Calculated properties

Task: estimate the DFT-r2SCAN result for the delta-gadolinium disilicate (100) surface (Pnma) (Si termination above 2 O).
Answer: half the trace of the surface stress tensor (tensile positive) 0.3 N/m

Q: What does r2SCAN+rVV10 with HSE06 band edges give for a Mo-on-Te antisite defect (Mo_Te) in molybdenum(IV) telluride (P-6m2) (Wyckoff position 2g (0, 0, 0.24)) (remark: further charges may be stable)?
A: The ε(+2/0) − E_v is 0.38 eV, the E_c − ε(+2/0) is 0.90 eV, the ε(0/−1) − E_v is 0.79 eV and the E_c − ε(0/−1) is 0.48 eV.

Q: What does DFT-HSE06 give for the La–Lu complex (La_Hf–Lu_Hf) in m-hafnium dioxide (remark: the host may rearrange around La_Hf–Lu_Hf(0))?
A: The total magnetization for charge state q = 0 is 0 μB.

Q: What does DFT-HSE06 give for the Ag2GeTe4Zn (001) surface (I-4) (half a plane of AgZn termination above 2 Te, from the bulk band edges)?
A: The electron affinity is 3.6 eV.

Q: What does DFT-HSE06 give for the AgCuSiTe4Zn (001) surface (I-4) (Cu (out of AgCu) termination above 2 Te, from the bulk band edges)?
A: The electron affinity is 3.9 eV.

Q: What does DFT-HSE06 give for the BeTe2Zn (122) surface (Pmn2_1) (Te termination above Zn2Be2Te2, from the bulk band edges)?
A: The electron affinity is 2.9 eV.

Q: What does DFT-HSE06 give for the IrNbS4 (001) surface (Pmn2_1) (2 S termination above 2 S and Nb2Ir2, from the bulk band edges)?
A: The electron affinity is 5.3 eV.

Q: What does r2SCAN with HSE06 band edges give for Eu incorporated on the Zr sublattice (Eu_Zr) in O8TiZr3 (I-42m) (2a (0, 0, 0))?
A: The ZPL energy for hole capture by the -2 charge state is 3.66 eV, the lattice reorganization energy λ (h⁺ capture, initial q = -2) is 0.48 eV, the mean phonon energy of the q → q + 1 hole-capture transition with q = -2 is 70 meV, the lower bound on the Huang–Rhys factor S for hole capture in charge state -2 is 6.9, the classical barrier ΔE_b for non-radiative hole capture in the -2 charge state is 5.22 eV and the emission maximum assuming radiative hole capture by a center of charge -2 is 3.17 eV.

Q: What does DFT-r2SCAN give for the magnesium hexafluorogermanate (10-11) surface (R-3) (half a plane of Mg termination above F)?
A: The surface energy γ is 0.8 J/m^2.

Task: estimate the r2SCAN with HSE06 band edges result for an O monovacancy (V_O) in Ba4O19Sb6 (I23) (2a site (0, 0, 0), most favorable growth conditions for the defect) (remark: further charges may be stable).
Answer: energy of formation for net charge +2 with the electron chemical potential at the VBM -3.15 eV

Task: estimate the DFT-HSE06 result for the C–Hf complex (C_O–Hf_In) in bixbyite indium sesquioxide (Ia-3) (remark: C_O–Hf_In(+7) may not be converged).
Answer: total magnetization for charge state q = +7 0 μB

Q: What does r2SCAN with HSE06 band edges give for Si incorporated on the B sublattice (Si_B) in BGeLiO4 (I-4)?
A: The ε(+1/−1) − E_v is 5.12 eV and the E_c − ε(+1/−1) is 1.66 eV.

Task: estimate the r2SCAN+U result for the F6MnNb (011) surface (P-1) (half a plane of F termination above 2 F and MnNb, from the bulk band edges).
Answer: E_vac − E_VBM 5.2 eV

Q: What does r2SCAN+U give for the (010) surface of ZnFe2(SeO3)4 (Pc) (ending in 2 O over Se, from the bulk band edges)?
A: The electron affinity is 5.0 eV.

Task: estimate the r2SCAN with HSE06 band edges result for a S monovacancy (V_S) in Br3Cu3P4S3 (Pnma) (4c position, (x, y, z) = (0.44, 0.25, 0.38), μ_i fixed by equilibrium with the crystal's decomposition products).
Answer: energy of defect formation with the Fermi level at the gap centre 1.17 eV

Q: What does DFT-HSE06 give for a native O interstitial (O_i) in high-temperature barium metagermanate (remark: further charges may be stable)?
A: The ε(+2/+1) − E_v is 0.18 eV, the E_c − ε(+2/+1) is 5.31 eV, the ε(+1/0) − E_v is 1.28 eV, the E_c − ε(+1/0) is 4.21 eV, the ε(0/−2) − E_v is 3.20 eV and the E_c − ε(0/−2) is 2.29 eV.

Task: estimate the DFT-HSE06 result for Cu incorporated on the Mg sublattice (Cu_Mg) in magnesium selenite (Pnma).
Answer: ε(0/−1) − E_v 2.84 eV and E_c − ε(0/−1) 2.78 eV

Q: What does r2SCAN+rVV10 with HSE06 band edges give for a Sb-on-Ag antisite defect (Sb_Ag) in Ag3S2SbSe2 (C2) (2a (0, 0, 0)) (remark: further charges may be stable; From another starting structure this defect rearranged the whole cell, so a lower form exists, its energies are upper limits, and its levels may be wrong)?
A: The luminescence band width at 300 K for capture of an electron by the defect with charge +2 is 0.23 eV.

Q: What does DFT-HSE06 give for the gallium orthotantalate (100) surface (C2/m) (O termination above Ga, O and O, from the bulk band edges)?
A: The electron affinity is 2.8 eV.

Task: estimate the r2SCAN+rVV10 result for the As5Ba8Se (100) surface (I-4) (half a plane of As termination above 2 Ba).
Answer: half the trace of the surface stress tensor (tensile positive) 0.1 N/m

Task: estimate the r2SCAN with HSE06 band edges result for Pt incorporated on the Zr sublattice (Pt_Zr) in monoclinic zirconium oxide.
Answer: number of unpaired electrons (q = +2) 0.00, number of unpaired electrons (q = +1) 1, number of unpaired electrons (q = 0) 0.00, number of unpaired electrons (q = -2) 0.00 and number of unpaired electrons (q = -4) 0.00

Task: estimate the DFT-HSE06 result for the (0001) surface of Bi4GeTe7 (P-3m1) (ending in Te over Bi, Te and Ge, from the bulk band edges).
Answer: E_vac − E_VBM 5.2 eV

Task: estimate the DFT-r2SCAN result for the (100) surface of GdB6 (Pm-3m) (ending in half a plane of Gd over B).
Answer: on-site magnetic moment μ of the outermost Gd atoms 6.97 μB

Q: What does DFT-r2SCAN give for the barium orthoarsenate (01-12) surface (R-3m) (O termination above Ba)?
A: The surface relaxation Δz of the outer O atoms (relative to the slab center, outward positive) is 0.14 angstrom.

Task: estimate the r2SCAN with HSE06 band edges result for a Ni monovacancy (V_Ni) in MgAgAs-type hafnium nickel stannide (Δμ at the growth limit of lowest defect ΔH_f).
Answer: energy of defect formation with the Fermi level at the gap centre 1.17 eV

Q: What does r2SCAN+rVV10 with HSE06 band edges give for the H interstitial (H_i) in In2MoO10Te2 (P2_1/c) (Δμ at the growth limit of lowest defect ΔH_f)?
A: The energy of formation for net charge +1 with the electron chemical potential at the VBM is -1.43 eV, the energy of formation for net charge 0 with the electron chemical potential at the VBM is 1.23 eV and the energy of formation for net charge -1 with the electron chemical potential at the VBM is 5.01 eV.

Task: estimate the DFT-r2SCAN result for the MoO8Sc2Zr (100) surface (Cmmm) (O termination above O, from the bulk band edges).
Answer: electron affinity 5.5 eV

Task: estimate the DFT-r2SCAN result for the CdCu2S3SeSi (010) surface (Cm) (Cu termination above S).
Answer: surface relaxation Δz of the outer Cu atoms (relative to the slab center, outward positive) -0.64 angstrom

Task: estimate the r2SCAN with HSE06 band edges result for a Ba monovacancy (V_Ba) in Ba2DyO6Sb (Fm-3m) (remark: further charges may be stable; 4f levels left out).
Answer: ε(−1/−2) − E_v 0.81 eV and E_c − ε(−1/−2) 4.83 eV

Task: estimate the r2SCAN with HSE06 band edges result for an Al-on-Ca antisite defect (Al_Ca) in C2A (Fmmm) (Δμ at the growth limit of lowest defect ΔH_f) (remark: further charges may be stable).
Answer: energy of defect formation with the Fermi level at the gap centre 0.88 eV

Q: What does DFT-r2SCAN give for the As2BaO8Sn (001) surface (C2/m) (half a plane of Ba termination above O)?
A: The surface energy γ is 0.7 J/m^2.

Task: estimate the r2SCAN+rVV10 result for ScSe5 (Cmcm).
Answer: layer-to-layer distance in the crystal 7.15 angstrom and shortest distance between atoms in adjacent layers 3.92 angstrom